Simulation summary

compound  space group  case  functional  remark  result
wurtzite GaN  #186  Al_Ga, defect charge q = 0, orientation-averaged  PBEsol (partly with r2SCAN force constants) + T-matrix and Boltzmann transport  the same calculation in r2SCAN missed its lab check  threshold defect concentration (10% decrease in lattice thermal conductivity κ_lat, 300 K) 2.1e+19 cm^-3; threshold defect concentration (50% decrease in lattice thermal conductivity κ_lat, 300 K) 4.9e+20 cm^-3
bixbyite In₂O₃  -  F_O, defects of charge +1, ignoring scattering from mobile carriers  HSE06 (partly with r2SCAN force constants) + T-matrix and Boltzmann transport  the same calculation in r2SCAN missed its lab check on dopants that give free carriers; the defect's scattering is probably a little low; the change in the bonds probably reaches beyond the atoms calculated  threshold defect concentration (10% decrease in lattice thermal conductivity κ_lat, 300 K) 4.5e+20 cm^-3
BN  #216  P_B, defects of charge +2, ignoring scattering from mobile carriers  PBEsol (partly with r2SCAN force constants) + T-matrix and Boltzmann transport  the same calculation in r2SCAN missed its lab check on dopants that give free carriers; the defect's scattering is probably a little low  threshold defect concentration (10% decrease in lattice thermal conductivity κ_lat, 300 K) 1e+19 cm^-3; threshold defect concentration (50% decrease in lattice thermal conductivity κ_lat, 300 K) 1.8e+20 cm^-3
4H-SiC  -  Fe_Si, polytype 4H, site Si_h, q = +1, unpaired electrons: 1, carrier scattering excluded, direction-averaged  r2SCAN + T-matrix and Boltzmann transport  this method missed its lab check on dopants that give free carriers; the defect's scattering is probably a little low; leaves out scattering by the defect's spin or reorientation  threshold defect concentration (10% decrease in lattice thermal conductivity κ_lat, 300 K) 6.7e+18 cm^-3; threshold defect concentration (50% decrease in lattice thermal conductivity κ_lat, 300 K) 1.4e+20 cm^-3
c-BAs  -  P_B, neutral charge state  HSE06 (partly with r2SCAN force constants) + T-matrix and Boltzmann transport  the same calculation in r2SCAN missed its lab check; rough, as its electronic state depends on the k-points; the force constants are rough  threshold defect concentration (10% decrease in lattice thermal conductivity κ_lat, 300 K) 3.7e+17 cm^-3; threshold defect concentration (50% decrease in lattice thermal conductivity κ_lat, 300 K) 3.8e+18 cm^-3
wurtzite AlN  #186  Sr_Al, q = -1, w/o free-carrier scattering, directional avg.  r2SCAN + T-matrix and Boltzmann transport  this method missed its lab check on dopants that give free carriers; the defect's scattering is probably a little low  threshold defect concentration (10% decrease in lattice thermal conductivity κ_lat, 300 K) 1.8e+18 cm^-3; threshold defect concentration (50% decrease in lattice thermal conductivity κ_lat, 300 K) 3.8e+19 cm^-3
sapphire (Al₂O₃)  -  Br_O, q = +1, w/o free-carrier scattering, directional avg.  HSE06 (partly with r2SCAN force constants) + T-matrix and Boltzmann transport  the same calculation in r2SCAN missed its lab check on dopants that give free carriers; the defect's scattering is probably a little low  threshold defect concentration (10% decrease in lattice thermal conductivity κ_lat, 300 K) 2.5e+19 cm^-3; threshold defect concentration (50% decrease in lattice thermal conductivity κ_lat, 300 K) 4.1e+20 cm^-3
zinc-blende Ge₀.₅Si₀.₅  -  Hᵢ, ordered cell, defect charge -1, scattering by free carriers not included  HSE06 (partly with r2SCAN force constants) + T-matrix and Boltzmann transport  the same calculation in r2SCAN missed its lab check on dopants that give free carriers; from a small supercell, whose images affect the defect strongly; the real, disordered material conducts heat much less well  threshold defect concentration (10% decrease in lattice thermal conductivity κ_lat, 300 K) 1.5e+19 cm^-3; threshold defect concentration (50% decrease in lattice thermal conductivity κ_lat, 300 K) 2.2e+20 cm^-3
zinc-blende InP  F-43m  Cu on In's site, charge -2, no free-carrier scattering  r2SCAN + T-matrix and Boltzmann transport  this method missed its lab check on dopants that give free carriers; the defect's scattering is probably a little low; the change in the bonds probably reaches beyond the atoms calculated  threshold defect concentration (10% decrease in lattice thermal conductivity κ_lat, 300 K) 1.2e+19 cm^-3; threshold defect concentration (50% decrease in lattice thermal conductivity κ_lat, 300 K) 1.9e+20 cm^-3
cassiterite (SnO₂)  -  Na_Sn, q = -3, w/o free-carrier scattering, directional avg.  HSE06 (partly with r2SCAN force constants) + T-matrix and Boltzmann transport  the same calculation in r2SCAN missed its lab check on dopants that give free carriers; the defect's scattering is probably a little low; the change in the bonds probably reaches beyond the atoms calculated  threshold defect concentration (10% decrease in lattice thermal conductivity κ_lat, 300 K) 2.1e+19 cm^-3; threshold defect concentration (50% decrease in lattice thermal conductivity κ_lat, 300 K) 3.1e+20 cm^-3
zinc-blende InAs  F-43m  Sc on In's site, neutral  r2SCAN + T-matrix and Boltzmann transport  this method missed its lab check; the host's gap nearly or wholly closes in this functional  threshold defect concentration (10% decrease in lattice thermal conductivity κ_lat, 300 K) 1.4e+19 cm^-3; threshold defect concentration (50% decrease in lattice thermal conductivity κ_lat, 300 K) 2.2e+20 cm^-3
c-Si  -  Ge_Si, neutral charge state  r2SCAN + T-matrix and Boltzmann transport  this method missed its lab check  threshold defect concentration (10% decrease in lattice thermal conductivity κ_lat, 300 K) 1e+19 cm^-3; threshold defect concentration (50% decrease in lattice thermal conductivity κ_lat, 300 K) 2e+20 cm^-3
α-BeO  -  Ga_Be, q = +1, w/o free-carrier scattering, directional avg.  r2SCAN + T-matrix and Boltzmann transport  this method missed its lab check on dopants that give free carriers; the defect's scattering is probably a little low  threshold defect concentration (10% decrease in lattice thermal conductivity κ_lat, 300 K) 7.4e+18 cm^-3; threshold defect concentration (50% decrease in lattice thermal conductivity κ_lat, 300 K) 9.4e+19 cm^-3
c-BP  -  Ge_B, defects of charge +1, ignoring scattering from mobile carriers  PBEsol (partly with r2SCAN force constants) + T-matrix and Boltzmann transport  the same calculation in r2SCAN missed its lab check on dopants that give free carriers; from a small supercell, whose images affect the defect strongly  threshold defect concentration (10% decrease in lattice thermal conductivity κ_lat, 300 K) 1.4e+18 cm^-3; threshold defect concentration (50% decrease in lattice thermal conductivity κ_lat, 300 K) 3.5e+19 cm^-3
ZnInGaO₄  #160  Y_In, ordered supercell, charge state 0, isotropic average  r2SCAN + T-matrix and Boltzmann transport  this method missed its lab check; the real, disordered material conducts heat much less well  threshold defect concentration (10% decrease in lattice thermal conductivity κ_lat, 300 K) 5.1e+20 cm^-3
cubic GaAs  -  Ge_Ga, defects of charge +1, ignoring scattering from mobile carriers  PBEsol (partly with r2SCAN force constants) + T-matrix and Boltzmann transport  the same calculation in r2SCAN missed its lab check on dopants that give free carriers; the defect's scattering is probably a little low  threshold defect concentration (10% decrease in lattice thermal conductivity κ_lat, 300 K) 2.3e+20 cm^-3
zinc-blende GaP  #216  Ge_Ga, defects of charge +1, ignoring scattering from mobile carriers  r2SCAN + T-matrix and Boltzmann transport  this method missed its lab check on dopants that give free carriers; the defect's scattering is probably a little low  threshold defect concentration (10% decrease in lattice thermal conductivity κ_lat, 300 K) 1.4e+20 cm^-3
wurtzite ZnO  -  Hᵢ, q = +1, w/o free-carrier scattering, directional avg.  PBEsol (partly with r2SCAN force constants) + T-matrix and Boltzmann transport  the same calculation in r2SCAN missed its lab check on dopants that give free carriers; the defect's scattering is probably a little low; rough, as an atom is too loosely held to be harmonic  threshold defect concentration (10% decrease in lattice thermal conductivity κ_lat, 300 K) 8.2e+18 cm^-3; threshold defect concentration (50% decrease in lattice thermal conductivity κ_lat, 300 K) 1.8e+20 cm^-3
beta-Ga₂O₃  -  Be_Ga, Ga_tet site, q = -1, direction-averaged, no scattering from free electrons or holes  PBEsol (partly with r2SCAN force constants) + T-matrix and Boltzmann transport  the same calculation in r2SCAN missed its lab check on dopants that give free carriers; the defect's scattering is probably a little low; the change in the bonds probably reaches beyond the atoms calculated  threshold defect concentration (10% decrease in lattice thermal conductivity κ_lat, 300 K) 1.4e+20 cm^-3
cubic diamond (C)  -  substitutional vanadium impurity, -1 charge state with 2 unpaired e⁻, excluding scattering by free carriers  r2SCAN + T-matrix and Boltzmann transport  this method missed its lab check on dopants that give free carriers; leaves out scattering by the defect's spin or reorientation  threshold defect concentration (10% decrease in lattice thermal conductivity κ_lat, 300 K) 1.4e+18 cm^-3; threshold defect concentration (50% decrease in lattice thermal conductivity κ_lat, 300 K) 2e+19 cm^-3
m-HfO₂  -  F_O, threefold-coordinated O site, -1 charge state, free-carrier scattering neglected, directionally averaged  r2SCAN + T-matrix and Boltzmann transport  this method missed its lab check on dopants that give free carriers; the defect's scattering is probably a little low; the change in the bonds probably reaches beyond the atoms calculated; the host's anharmonic force constants fit less well than usual; sensitive to a small gap between the defect's levels  threshold defect concentration (10% decrease in lattice thermal conductivity κ_lat, 300 K) 6.3e+19 cm^-3
zinc-blende AlP  #216  Mo_Al, +1 charge state with 2 unpaired e⁻, excluding scattering by free carriers  HSE06 (partly with r2SCAN force constants) + T-matrix and Boltzmann transport  the same calculation in r2SCAN missed its lab check on dopants that give free carriers; the defect's scattering is probably a little low; leaves out scattering by the defect's spin or reorientation  threshold defect concentration (10% decrease in lattice thermal conductivity κ_lat, 300 K) 4.3e+18 cm^-3; threshold defect concentration (50% decrease in lattice thermal conductivity κ_lat, 300 K) 7.6e+19 cm^-3